First-principles data

According to r2SCAN with semicore states, a Ga atom (bonded to 4 O at 1.83 to 1.95 Å) in a-In-Ga-O (cation ratio In:Ga = 1:1) (defect-free, melt-quenched sample 5) (remark: such values missed their lab check; a learned potential made the glass) has a ⁷¹Ga C_Q of -27.7 MHz.